Calculated properties

r2SCAN+rVV10//rev-vdW-DF2 run on CH3OH* → CH2OH* + H* on Ru(0001) precovered with 2.0 CH2CHCHCH2/nm², in-plane cell area 1.02 nm² (remark: the same calculation in rev-vdW-DF2 missed its lab check on clean surfaces' barriers; it binds differently on the clean surface) finished: TS energy shift, covered minus clean surface, gas-referenced = 0.30 eV
r2SCAN meta-GGA run on am-InGaZnO4, O atom (bonded to 1 In, 1 Ga and 2 Zn; to 1 In, 1 Ga and 1 Zn without the defect; 3.97 Å from the defect) at an O vacancy holding two H (charge 0; as one H on metal and a hydroxyl; the missing O was bonded to 3 In; nearest metals In at 2.0 Å, In at 2.2 Å, In at 2.3 Å, Zn at 3.0 Å and In at 3.2 Å) (remark: not checked against measurements; a learned potential made the glass; includes a lasting rearrangement of the glass; with the core hole its sign may differ) finished: initial-state O 1s core-level binding energy shift relative to the O average in the defect-free film = -0.25 eV, initial-state oxygen 1s core-electron binding energy minus that of the same atom without the defect = -0.06 eV